At the r2SCAN+U level, triclinic Cu9O14Se4Cl6 in No. 1 shows a largest magnetic moment from the spin density integrated over an atomic sphere of 0.71 Bohr magnetons.
According to r2SCAN+rVV10, monoclinic GaLiRbI3 in No. 11 has an average atomic basin volume of rubidium from Bader analysis of 29.7 Å^3, an average atomic basin volume of lithium from Bader analysis of 4.2 Å^3, an average atomic basin volume of gallium from Bader analysis of 25.0 Å^3 and an average atomic basin volume of iodine from Bader analysis of 54.7 Å^3.
At the r2SCAN level, BaPd2Si4 in I4/mmm shows an absorption cross section per unit volume of a small sphere in water from 400 to 700 nm of 26 μm²/μm³ and an absorption cross section per unit volume of a small sphere in water from 700 to 1350 nm of 5.1 μm²/μm³.
According to r2SCAN, orthorhombic Pd4Y5Si6 in No. 71 has an ε1 at 633 nm of 7.7 and an imaginary dielectric function ε2(633 nm) of 17.
According to r2SCAN+rVV10, monoclinic C10H10ClNO3 in No. 4 has a hydrostatic pressure coefficient of the energy gap of -88.8 meV/GPa, a computed bandgap volume deformation potential αV of 1.21 eV, a computed dE_g^dir/d ln V of 1.16 eV and a hydrostatic bulk modulus of 13.6 GPa.
According to r2SCAN, Zr2NiSi in Amm2 has an elastic stiffness C11 of 207 GPa, an elastic stiffness C12 of 138 GPa, an elastic stiffness C13 of 93.5 GPa, an elastic stiffness C22 of 176 GPa, an elastic stiffness C23 of 99.5 GPa and an elastic stiffness C33 of 245 GPa.
According to r2SCAN+U, monoclinic CoCu2SeO6 in No. 15 has a magnitude of e²qQ/h at the Co site of 105 MHz, a highest zero-field quadrupole resonance frequency of the Co nuclei of 22.0 MHz, an EFG Vzz (Se) of 7.29 ×10²¹ V/m² and an electric field gradient asymmetry η at the selenium nucleus of 0.76.
At the r2SCAN level, orthorhombic Ag4Ba3Ge4 in No. 71 shows an unscreened plasma frequency of 3.31 eV, a vF,rms of 4.71 ×10⁵ m/s, a resistivity–mean free path product (ρλ) of 22.1 ×10⁻¹⁶ Ω m², a smallest principal plasma frequency of 2.98 eV, a ħω_p (max) of 3.69 eV and a best-axis ρλ of 18.6 ×10⁻¹⁶ Ω m².
According to HSE06, SrCa(CO3)2 in Pmc21 has a computed bandgap of 6.8 eV.
According to r2SCAN, DyAgSb2 in P4/nmm has an elastic stiffness C11 of 122 GPa, an elastic stiffness C12 of 66.2 GPa, an elastic stiffness C13 of 51.6 GPa, an elastic stiffness C33 of 82.7 GPa, an elastic stiffness C44 of 34.1 GPa and an elastic stiffness C66 of 50.6 GPa.
According to r2SCAN, orthorhombic Zn9Pt2Y3 in No. 71 has a shortest Zn–Zn distance of 2.49 angstrom, a Pt–Zn nearest-neighbor distance of 2.60 angstrom and an Y–Zn nearest-neighbor distance of 2.99 angstrom.
At the r2SCAN+rVV10 level, monoclinic Sc3Te2Se2 in No. 12 shows a density of states at the Fermi level with spin-orbit coupling of 0.41 per eV per atom.
According to r2SCAN, hexagonal Ga3PtMg3Ge2 in No. 189 has a density of states at the Fermi level with spin-orbit coupling of 0.17 per eV per atom.
At the r2SCAN+rVV10 level, orthorhombic MoPdRb2S4 in No. 70 shows an electron effective mass along [010] of 1.7 m0, a me* along a of 3.6 m0 and a c-axis electron effective mass of 5.2 m0.
At the HSE06 + spin-orbit coupling level, NASICON-type SrTi4P6O24 shows a me* of 23.00 m0.
According to r2SCAN+rVV10, Sr3Au2Bi2 in C2/m has an unscreened Drude plasma energy of 3.24 eV, a minimum Drude plasma frequency over polarization directions of 1.59 eV, a first (lowest) plasmon energy of 10.56 eV, a solar absorptance of an opaque sample of 57 %, a luminous transmittance of a 10 nm thick film of 35 % and a width of the hyperbolic frequency range of 0.40 eV.
According to r2SCAN, trigonal rubidium hexafluorohafnate(IV) (Rb2HfF6) in No. 164 has a formation enthalpy of -3.7 eV per atom.
According to r2SCAN, SrYPd2Al4 in Amm2 has an ε″ (interband, 3 eV) of 10 and an ε″ (interband, 5 eV) of 5.3.
At the r2SCAN level, tetragonal Ni5TiSc4 in No. 123 shows a Ti–Ni nearest-neighbor distance of 2.57 angstrom and a Sc–Ni nearest-neighbor distance of 2.70 angstrom.
According to r2SCAN+rVV10, monoclinic C10H12CuN8S2 in No. 14 has an energy above the hull (EAH) of 225 meV/atom, a cohesive energy per atom of 4.65 eV per atom and a density of 1.77 g cm⁻³.
At the r2SCAN+U+rVV10 level, trigonal RuNiCsBr6 in No. 149 shows an EFG Vzz (Br) of -28.7 ×10²¹ V/m², an electric field gradient asymmetry η at the bromine nucleus of 0.85, a magnitude of e²qQ/h at the Br site of 214 MHz and a highest zero-field quadrupole resonance frequency of the Br nuclei of 119 MHz.
According to r2SCAN, Li7N2H in R-3m has an EFG Vzz (N) of 1.08 ×10²¹ V/m², an electric field gradient asymmetry η at the nitrogen nucleus of 0.00, a magnitude of e²qQ/h at the N site of 0.534 MHz, a highest zero-field quadrupole resonance frequency of the N nuclei of 0.400 MHz, an EFG Vzz (H) of -0.074 ×10²¹ V/m² and an electric field gradient asymmetry η at the hydrogen nucleus of 0.00.
At the r2SCAN level, orthorhombic yttrium oxide fluoride (YOF) in No. 62 shows an average atomic basin volume of yttrium from Bader analysis of 12.5 Å^3, an average atomic basin volume of oxygen from Bader analysis of 14.3 Å^3 and an average atomic basin volume of fluorine from Bader analysis of 14.4 Å^3.
According to r2SCAN, cubic RuSrBa2O6 in No. 225 has a highest zero-field quadrupole resonance frequency of the O nuclei of 0.550 MHz.